Calculated properties

[harmonic transition-state theory on r2SCAN+rVV10//rev-vdW-DF2] the reaction Al(C2H5)2* → Al(C2H5)* + C2H5* on Al-terminated Ni2Al3(10-11) (remark: the same calculation in rev-vdW-DF2 missed its lab check on barriers; the saddle has no imaginary mode on a rigid slab): log₁₀ of the forward rate constant k_f (s⁻¹) at 200 °C = 11.6, log₁₀ of the forward rate constant k_f (s⁻¹) at 300 °C = 11.7, log₁₀ of the forward rate constant k_f (s⁻¹) at 400 °C = 11.8, log10 of the reverse rate coefficient in s⁻¹ per surface site at 300 °C, for unit coverages of the reacting species = 6.3
[harmonic transition-state theory on optB88-vdW//rev-vdW-DF2] reaction Mo(N(CH3)2)* + H* → Mo* + HN(CH3)2* on Mo/Si-terminated tetragonal MoSi2(110) (remark: the same calculation in rev-vdW-DF2 missed its lab check on barriers; the saddle is only one stage's, and another may be higher; DFT didn't follow the whole path): 200 °C forward rate constant per site at unit coverages, log10(k/s⁻¹) = 1.0, 300 °C forward rate constant per site at unit coverages, log10(k/s⁻¹) = 2.9, 400 °C forward rate constant per site at unit coverages, log10(k/s⁻¹) = 4.3, log10 of the reverse rate coefficient in s⁻¹ per surface site at 300 °C, for unit coverages of the reacting species = 8.5
[harmonic transition-state theory on r2SCAN+rVV10//rev-vdW-DF2] Ir(cyclo[CH₂CH₂CHCHCH₂CHCHCH])(EtCp)* → Ir(EtCp)* + cyclo[CH₂CH₂CHCHCH₂CHCHCH]* on Ir(100) (remark: the same calculation in rev-vdW-DF2 missed its lab check on barriers; an adsorbate's ring lies on the surface, and has nearly left its metal; DFT didn't follow the whole path): log₁₀ of the forward rate constant k_f (s⁻¹) at 200 °C = -1.2, log₁₀ of the forward rate constant k_f (s⁻¹) at 300 °C = 1.3, log₁₀ of the forward rate constant k_f (s⁻¹) at 400 °C = 3.1
[harmonic transition-state theory on rev-vdW-DF2] surface reaction SiCl₄* → SiCl₃* + Cl* on CsCl-type RuSi (110), Ru/Si-terminated, carrying 14.4 Si per nm² beforehand, A = 0.97 nm² (remark: this method missed its lab check on clean surfaces' barriers; DFT didn't follow the whole path): log₁₀ of the forward rate constant k_f (s⁻¹) at 200 °C = 3.6, log₁₀ of the forward rate constant k_f (s⁻¹) at 300 °C = 5.1, log₁₀ of the forward rate constant k_f (s⁻¹) at 400 °C = 6.2, log10 of the reactive sticking coefficient at 300 °C = -7.3
[harmonic transition-state theory on optB88-vdW//rev-vdW-DF2] reaction Hf(HCl)Cp2(NH)Cl* → HfCp2(NH)Cl* + HCl* on Hf/N-terminated HfN(100) (remark: the same calculation in rev-vdW-DF2 missed its lab check on barriers; an adsorbate's ring lies on the surface, and has nearly left its metal; the barrier may be far too high, as the path may not begin at the reactant's lowest pose; a reactant or product has no intact minimum): log₁₀ of the forward rate constant k_f (s⁻¹) at 200 °C = -6.2, log₁₀ of the forward rate constant k_f (s⁻¹) at 300 °C = -2.7, log₁₀ of the forward rate constant k_f (s⁻¹) at 400 °C = -0.2
[harmonic transition-state theory on r2SCAN+rVV10//rev-vdW-DF2] reaction Ru(Me-amd)2(CO)2* + H* → Ru(Me-amd)(CO)2* + HMe-amd* on Al/Ru-terminated RuAl(110), HMe-amd: N,N'-dimethylacetamidine, Me-amd: N,N'-dimethylacetamidinate (remark: the same calculation in rev-vdW-DF2 missed its lab check on barriers; only an estimate, as no saddle converged; the slab's lower magnetic state isn't used): 200 °C forward rate constant per site at unit coverages, log10(k/s⁻¹) = 1.4, 300 °C forward rate constant per site at unit coverages, log10(k/s⁻¹) = 3.8, 400 °C forward rate constant per site at unit coverages, log10(k/s⁻¹) = 5.4, log10 of the reverse rate coefficient in s⁻¹ per surface site at 300 °C, for unit coverages of the reacting species = 1.7
[harmonic transition-state theory on RPBE//rev-vdW-DF2] elementary step Mo(CH₂CHCHCH₂)₃* + O* ⟶ Mo(CH₂CHCHCH₂)₂(CH₂CHCCH₂)* + OH* on O-precovered Mo(110) at 9.1 O per nm², A = 1.75 nm² (remark: may be too fast, as any rise to the separated fragments isn't counted): 200 °C forward rate constant per site at unit coverages, log10(k/s⁻¹) = 6.2, 300 °C forward rate constant per site at unit coverages, log10(k/s⁻¹) = 7.7, 400 °C forward rate constant per site at unit coverages, log10(k/s⁻¹) = 8.9
[harmonic transition-state theory on rev-vdW-DF2] the reaction Al(CH3)2Cl* → Al(CH3)Cl* + CH3* on Al/Ir-terminated IrAl(110) precovered with 3.9 Al per nm², 1.02 nm² cell (remark: this method missed its lab check on clean surfaces' barriers; it may split as it lands; the saddle is mainly another motion than the bond's breaking; may be too fast, as any rise to the separated fragments isn't counted; further bonds break past the saddle): log₁₀ of the forward rate constant k_f (s⁻¹) at 200 °C = 6.3, log₁₀ of the forward rate constant k_f (s⁻¹) at 300 °C = 7.4, log₁₀ of the forward rate constant k_f (s⁻¹) at 400 °C = 8.1
[harmonic transition-state theory on r2SCAN+rVV10//rev-vdW-DF2] reaction AlH2(dmap)* → AlH(dmap)* + H* on Ni(111), dmap: 1-dimethylamino-2-propoxide (remark: the same calculation in rev-vdW-DF2 missed its lab check on barriers; no saddle, as the path falls straight to the products; further bonds break past the saddle): log₁₀ of the forward rate constant k_f (s⁻¹) at 200 °C = 8.4, log₁₀ of the forward rate constant k_f (s⁻¹) at 300 °C = 9.2, log₁₀ of the forward rate constant k_f (s⁻¹) at 400 °C = 9.8, log10 of the reactive sticking coefficient at 300 °C = 0.0
[harmonic transition-state theory on r2SCAN+rVV10//rev-vdW-DF2] SiHN(CH₃)₂* fragmentation step giving N(CH₃)₂* + SiH* on a CoSi₂(110) slab with an Co/Si mixed termination (remark: the same calculation in rev-vdW-DF2 missed its lab check on barriers): log₁₀ of the forward rate constant k_f (s⁻¹) at 200 °C = 6.5, log₁₀ of the forward rate constant k_f (s⁻¹) at 300 °C = 7.4, log₁₀ of the forward rate constant k_f (s⁻¹) at 400 °C = 8.1, log10 of the reverse rate coefficient in s⁻¹ per surface site at 300 °C, for unit coverages of the reacting species = 0.4
[harmonic transition-state theory on RPBE//rev-vdW-DF2] reaction AlH(N(CH3)2)* → Al(N(CH3)2)* + H* on Al-terminated D023-ZrAl3(110): log₁₀ of the forward rate constant k_f (s⁻¹) at 200 °C = 6.2, log₁₀ of the forward rate constant k_f (s⁻¹) at 300 °C = 7.5, log₁₀ of the forward rate constant k_f (s⁻¹) at 400 °C = 8.3, log10 of the reverse rate coefficient in s⁻¹ per surface site at 300 °C, for unit coverages of the reacting species = 10.0
[harmonic transition-state theory on r2SCAN+rVV10//rev-vdW-DF2] Cl-loss step SiClI₂* → SiI₂* + Cl* on the ScSi(010) slab (Sc/Si-terminated, bulk cell edges c < a < b) (remark: the same calculation in rev-vdW-DF2 missed its lab check on barriers; a reactant or product has no intact minimum; further bonds break past the saddle): log₁₀ of the forward rate constant k_f (s⁻¹) at 200 °C = 6.9, log₁₀ of the forward rate constant k_f (s⁻¹) at 300 °C = 7.9, log₁₀ of the forward rate constant k_f (s⁻¹) at 400 °C = 8.6
[harmonic transition-state theory on optB88-vdW//rev-vdW-DF2] reaction Rh(EtCp)(cod)* → Rh(cyclo[C(CHCH3)CHCHCHCH])(cod)* + H* on Rh(111) precovered with 5.7 CO per nm², 1.57 nm² cell, cod: 1,5-cyclooctadiene (remark: the same calculation in rev-vdW-DF2 missed its lab check on clean surfaces' barriers; may be too fast, as any rise to the separated fragments isn't counted): log₁₀ of the forward rate constant k_f (s⁻¹) at 200 °C = 8.9, log₁₀ of the forward rate constant k_f (s⁻¹) at 300 °C = 9.6, log₁₀ of the forward rate constant k_f (s⁻¹) at 400 °C = 10.1
[harmonic transition-state theory on rev-vdW-DF2] reaction Ru(C6H6)(chd)* → Ru(C6H6)* + chd* on Ru(10-15) precovered with 5.9 O per nm², 1.69 nm² cell, chd: 1,3-cyclohexadiene (remark: this method missed its lab check on clean surfaces' barriers; the layer rearranges into a higher form than its reference, and a lower one may exist; an adsorbate's ring lies on the surface, and has nearly left its metal; the barrier may be far too high, as the path may not begin at the reactant's lowest pose; the search may have missed a lower arrangement of the layer; no saddle was found on the path; may be too fast, as any rise to the separated fragments isn't counted): log₁₀ of the forward rate constant k_f (s⁻¹) at 200 °C = 6.2, log₁₀ of the forward rate constant k_f (s⁻¹) at 300 °C = 7.9, log₁₀ of the forward rate constant k_f (s⁻¹) at 400 °C = 9.0
[harmonic transition-state theory on r2SCAN+rVV10//rev-vdW-DF2] SiCl₂I* → SiClI* + Cl* on C49 TiSi₂(021) (Si-terminated, a < c < b setting) (remark: the same calculation in rev-vdW-DF2 missed its lab check on barriers; the surface itself rearranges; a bond is so stretched that an adsorbate may be little more than its pieces; further bonds break past the saddle): log₁₀ of the forward rate constant k_f (s⁻¹) at 200 °C = 12.1, log₁₀ of the forward rate constant k_f (s⁻¹) at 300 °C = 12.2, log₁₀ of the forward rate constant k_f (s⁻¹) at 400 °C = 12.2
[harmonic transition-state theory on RPBE//rev-vdW-DF2] the reaction Ni(CH2CHCH2)(Cp)* → Ni(CH2CHCH)(Cp)* + H* on Ni/Si-terminated NiSi(010) (axes b < a < c): log₁₀ of the forward rate constant k_f (s⁻¹) at 200 °C = 5.9, log₁₀ of the forward rate constant k_f (s⁻¹) at 300 °C = 7.2, log₁₀ of the forward rate constant k_f (s⁻¹) at 400 °C = 8.2, log10 of the reactive sticking coefficient at 300 °C = -6.7
[harmonic transition-state theory on optB88-vdW//rev-vdW-DF2] bond-breaking step that turns adsorbed TiI₂ into adsorbed TiI plus iodine adatom on Si/Ti-terminated Ti₅Si₃(0001) (remark: the same calculation in rev-vdW-DF2 missed its lab check on barriers): log₁₀ of the forward rate constant k_f (s⁻¹) at 200 °C = 11.7, log₁₀ of the forward rate constant k_f (s⁻¹) at 300 °C = 11.8, log₁₀ of the forward rate constant k_f (s⁻¹) at 400 °C = 11.9
[harmonic transition-state theory on r2SCAN+rVV10//rev-vdW-DF2] reaction IrH(PF₃)₄* → IrH(PF₃)₃* + PF₃* on Si-terminated IrSi(011) (axes b < a < c) (remark: the same calculation in rev-vdW-DF2 missed its lab check on barriers): log₁₀ of the forward rate constant k_f (s⁻¹) at 200 °C = 11.6, log₁₀ of the forward rate constant k_f (s⁻¹) at 300 °C = 11.8, log₁₀ of the forward rate constant k_f (s⁻¹) at 400 °C = 12.0, log10 of the reverse rate coefficient in s⁻¹ per surface site at 300 °C, for unit coverages of the reacting species = -8.5
[harmonic transition-state theory on optB88-vdW//rev-vdW-DF2] scission of surface-bound CH₃NH₂ into surface-bound CH₃ and NH₂ on Pt(111) (remark: the same calculation in rev-vdW-DF2 missed its lab check on barriers): log₁₀ of the forward rate constant k_f (s⁻¹) at 200 °C = -10.2, log₁₀ of the forward rate constant k_f (s⁻¹) at 300 °C = -6.1, log₁₀ of the forward rate constant k_f (s⁻¹) at 400 °C = -3.3, log10 of the reverse rate coefficient in s⁻¹ per surface site at 300 °C, for unit coverages of the reacting species = -3.4, log10 of the reactive sticking coefficient at 300 °C = -11.1
[harmonic transition-state theory on RPBE//rev-vdW-DF2] SiH₂Cl₂* ⟶ SiH₂Cl* + Cl* on a 10.1 nm⁻² F-precovered, Si-terminated RhSi(011) surface (MnP type, b < a < c), A = 1.58 nm² (remark: the surface itself rearranges; the layer rearranges into a lower form than its reference; the layer has a lower arrangement that the search missed; counts from the reactant's rearranged layer; the top may be too high, as its layer is in a higher form than the reactant's; may include a further rebuilding of the surface; only an estimate, as no saddle converged; the reactant is unbound in this method, so this means little): log₁₀ of the forward rate constant k_f (s⁻¹) at 200 °C = -0.1, log₁₀ of the forward rate constant k_f (s⁻¹) at 300 °C = 2.1, log₁₀ of the forward rate constant k_f (s⁻¹) at 400 °C = 3.6
[harmonic transition-state theory on RPBE//rev-vdW-DF2] the reaction AlH2(N(CH3)3)* → AlH(N(CH3)3)* + H* on Al/Cu-terminated η2-CuAl(001) (axes b < c < a): log₁₀ of the forward rate constant k_f (s⁻¹) at 200 °C = 7.3, log₁₀ of the forward rate constant k_f (s⁻¹) at 300 °C = 8.4, log₁₀ of the forward rate constant k_f (s⁻¹) at 400 °C = 9.2, log10 of the reverse rate coefficient in s⁻¹ per surface site at 300 °C, for unit coverages of the reacting species = 8.5
[harmonic transition-state theory on r2SCAN+rVV10//rev-vdW-DF2] elementary step SiH₃CH₃* → SiH₂CH₃* + H* on the Si termination of Mo₃Si(110) at 7.4 nm⁻² Br precoverage, A = 1.35 nm² (remark: the same calculation in rev-vdW-DF2 missed its lab check on clean surfaces' barriers; the layer rearranges into a higher form than its reference, and a lower one may exist): log₁₀ of the forward rate constant k_f (s⁻¹) at 200 °C = 1.4, log₁₀ of the forward rate constant k_f (s⁻¹) at 300 °C = 3.0, log₁₀ of the forward rate constant k_f (s⁻¹) at 400 °C = 4.2, log10 of the reverse rate coefficient in s⁻¹ per surface site at 300 °C, for unit coverages of the reacting species = 6.5, log10 of the reactive sticking coefficient at 300 °C, neglecting site blocking by the layer = -9.7
[harmonic transition-state theory on RPBE//rev-vdW-DF2] SiH₃Cl* → SiH₃* + Cl* on the Si-terminated tetragonal WSi₂(112) surface with 4.0 N(CH₃)₂/nm² preadsorbed, A = 1.24 nm² (remark: the barrier may be too high, as the path starts above the reactants' lowest state; the reactant is unbound in this method, so this means little): log₁₀ of the forward rate constant k_f (s⁻¹) at 200 °C = -15.7, log₁₀ of the forward rate constant k_f (s⁻¹) at 300 °C = -11.0, log₁₀ of the forward rate constant k_f (s⁻¹) at 400 °C = -7.7
[harmonic transition-state theory on optB88-vdW//rev-vdW-DF2] I atom transfer from adsorbed SiClI to the Si-terminated Mo₅Si₃(110) surface, leaving SiCl* (remark: the same calculation in rev-vdW-DF2 missed its lab check on barriers): log₁₀ of the forward rate constant k_f (s⁻¹) at 200 °C = 9.1, log₁₀ of the forward rate constant k_f (s⁻¹) at 300 °C = 9.7, log₁₀ of the forward rate constant k_f (s⁻¹) at 400 °C = 10.1, log10 of the reverse rate coefficient in s⁻¹ per surface site at 300 °C, for unit coverages of the reacting species = 4.6
[harmonic transition-state theory on rev-vdW-DF2] reaction AlH2(EtCp)* → AlH(EtCp)* + H* on Al-terminated NiAl(100) (remark: this method missed its lab check on barriers; an adsorbate's ring lies on the surface, and has nearly left its metal): log₁₀ of the forward rate constant k_f (s⁻¹) at 200 °C = 7.0, log₁₀ of the forward rate constant k_f (s⁻¹) at 300 °C = 8.2, log₁₀ of the forward rate constant k_f (s⁻¹) at 400 °C = 9.0, log10 of the reverse rate coefficient in s⁻¹ per surface site at 300 °C, for unit coverages of the reacting species = 6.7
[harmonic transition-state theory on rev-vdW-DF2] elementary step SiH₃CH₃* → SiH₂CH₃* + H* on the Si termination of NiSi₂(111) at 15.6 nm⁻² Ni precoverage, A = 1.15 nm² (remark: this method missed its lab check on clean surfaces' barriers): log₁₀ of the forward rate constant k_f (s⁻¹) at 200 °C = 12.2, log₁₀ of the forward rate constant k_f (s⁻¹) at 300 °C = 12.3, log₁₀ of the forward rate constant k_f (s⁻¹) at 400 °C = 12.4, log10 of the reverse rate coefficient in s⁻¹ per surface site at 300 °C, for unit coverages of the reacting species = 12.5, log10 of the reactive sticking coefficient at 300 °C = 0.0
[harmonic transition-state theory on r2SCAN+rVV10//rev-vdW-DF2] SiF₄(ads) → SiF₃(ads) + F(ads) on Si-terminated PtSi(011), axes b < a < c, at an Si precoverage of 10.1 nm⁻², A = 1.58 nm² (remark: the same calculation in rev-vdW-DF2 missed its lab check on clean surfaces' barriers): log₁₀ of the forward rate constant k_f (s⁻¹) at 200 °C = 2.6, log₁₀ of the forward rate constant k_f (s⁻¹) at 300 °C = 4.2, log₁₀ of the forward rate constant k_f (s⁻¹) at 400 °C = 5.3, log10 of the reverse rate coefficient in s⁻¹ per surface site at 300 °C, for unit coverages of the reacting species = -1.7, log10 of the reactive sticking coefficient at 300 °C = -8.4